Calculations on scheelite-type BaWO4 (I41/a) with HSE06@PBE yield a theoretical direct band gap of 6.503 eV.
Calculations on ordered Si0.5Ge0.25Sn0.25 (P-4m2) (-0.5% isotropic strain within the (001) plane) with B3PW91 yield a theoretical direct band gap of 1.390 eV.